We ran HSE06 on orthorhombic PbLa2Ti4O12 (Amm2, No. 38) and found that its static dielectric constant ε0 is 149.0.

We ran r2SCAN on tetragonal CaFe2As2(103) (I4/mmm, No. 139) and found that its γ_surf is 0.68 J m⁻².

When orthorhombic HgTa3O7F3(001) (Amm2, No. 38) is calculated with r2SCAN (remark: perhaps lowered by a distortion), the γ_surf is 0.84 J m⁻².

We ran a learned potential, at 300 K with vibrations, on a structure that the potential relaxed and DFT didn't on Li18ZnNi3Mn4(CO3)8F18 (P-1) and found that its V(300 K) from an ML potential including phonons is 9.03 Å³/atom.

When Cu3TiTa3O11 (Cc) (temperature: 300) is calculated with r2SCAN, the largest principal value of the r2SCAN BTE lattice thermal conductivity tensor at 300 K is 2.19 W/(m K), the lattice contribution to the thermal conductivity at 300 K (directional average, single isotope per element, r2SCAN + BTE) is 1.61 W/(m K), the 4-phonon to total scattering rate ratio for heat-carrying modes (phonon BTE, r2SCAN, 300 K) is 19.6 %, the r2SCAN BTE mean free path Λ50 at 50% thermal conductivity accumulation at 300 K is 3.1 nm, the aa component of the lattice thermal conductivity tensor at 300 K (BTE with r2SCAN force constants) is 1.29 W/(m K) and the κ_lat,b (300 K, BTE, r2SCAN) is 1.35 W/(m K).

When rhombohedral HfSe2 (R-3m, No. 166) is calculated with rev-vdW-DF2, the D_calc is 7.26 g cm⁻³ and the signed distance to the hull of all other phases (positive above) is 11 meV/atom. In experiments on HfSe2 (P-3m1), the density is 7.46 g/cm³.

We ran HSE06 on monoclinic Sc3HfSi4O13N (C2/m, No. 12) and found that its computed bandgap energy is 4.37 eV.

We ran the Bethe-Salpeter equation (on r2SCAN's bands) on Rb2AgVSe4 (P42/nnm) and found that its Eb^BSE (lowest singlet exciton) is 0.489 eV, its splitting between the lowest singlet and the lowest bright exciton is 96 meV, its splitting between the lowest singlet and the first non-dark singlet is 96 meV, its total oscillator strength of the first bright excitonic transition is 1.22 per nm³, its first bright exciton's oscillator strength in its most strongly absorbed polarisation is 1.8 per nm³ and its singlet–triplet energy gap ΔEST is 66.8 meV.